Calculated properties

amorphous HfO2 on an amorphous InGaZn4O7 substrate, N on O's site with added H (charge +6; 4.0 Å into the amorphous InGaZn4O7 from the interface; nearest its centre are Zn at 1.7 Å, O at 1.8 Å and H at 2.1 Å) in a stack / PBEsol on HSE06 geometries (remark: atoms' shifts narrowly missed their lab check; one small model of the interface; includes a wider rearrangement of the stack; an unsure alignment; atoms move off their sites) / initial-state contribution to the defect-induced Zn 2p binding-energy shift of an atom 1.7 Å from the defect's center: 0.49 eV / initial-state contribution to the defect-induced O 1s binding-energy shift of an atom 1.8 Å from the defect's center: 0.47 eV / defect-induced chemical shift of the oxygen 1s binding energy (initial state, one atom, lower-valued of 2 environments at 2.2 Å from the defect centre): 0.88 eV / initial-state contribution to the defect-induced O 1s binding-energy shift ΔE_B of an individual atom 2.2 Å from the defect center (algebraically higher of 2 distinct shifts at that distance): 2.93 eV / initial-state contribution to the defect-induced In 3d binding-energy shift of an atom 2.4 Å from the defect's center: 0.72 eV / initial-state contribution to the defect-induced O 1s binding-energy shift of an atom 2.8 Å from the defect's center: 0.28 eV